{"compound": "SnP3", "space_group": "R-3m", "method": "PBEsol, quasi-harmonic to first order", "α_L (directional mean, 300 K, PBEsol) [ppm/°C]": 11.2, "mean linear CTE (300–1000 K, PBEsol) [ppm/°C]": 11.6, "GGA-PBEsol mean Grüneisen coefficient at 300 K": 0.83, "PBEsol thermal pressure coefficient at 300 K [MPa/K]": 1.52}
{"compound": "hexagonal Zr₂HfS", "space_group": "P6̄m2", "method": "PBEsol, quasi-harmonic to first order", "α_L (directional mean, 300 K, PBEsol) [ppm/°C]": 8.4, "mean linear CTE (300–1000 K, PBEsol) [ppm/°C]": 8.9, "GGA-PBEsol mean Grüneisen coefficient at 300 K": 1.54}